{"compound": "KNiTc2O8", "space_group": "C2/m", "method": "HSE", "calculated band gap [eV]": 0.0}
{"compound": "NiTa4Te4", "space_group": "Pbam", "method": "HSE", "calculated band gap [eV]": 0.0}
{"compound": "In2ZrI6", "space_group": "R-3", "method": "HSE", "calculated band gap [eV]": 2.0}
{"compound": "Ag5PTe2S4", "space_group": "Amm2", "method": "HSE", "calculated band gap [eV]": 0.0}
{"compound": "RhIrZnGe", "space_group": "F-43m", "method": "HSE", "calculated band gap [eV]": 0.0}
{"compound": "FrICl2", "space_group": "R-3m", "method": "HSE", "calculated band gap [eV]": 3.3}
{"compound": "Na2NpBr6", "space_group": "P42/mnm", "method": "HSE", "calculated band gap [eV]": 2.8}
{"compound": "Na2LiVS4", "space_group": "Pmn21", "method": "HSE", "calculated band gap [eV]": 2.2}
{"compound": "KSnF5", "space_group": "C2/c", "method": "HSE", "calculated band gap [eV]": 7.2}
{"compound": "Tm5Co4Ge10", "space_group": "P4/mbm", "method": "r²SCAN", "remark": "4f levels left out", "calculated band gap [eV]": 0.0}
{"compound": "C15H15NSe2", "space_group": "P-1", "method": "r²SCAN+rVV10", "calculated band gap [eV]": 2.9}
{"compound": "Sc4C3", "space_group": "I-43d", "method": "GW (G0W0@r²SCAN)", "calculated band gap [eV]": 1.0}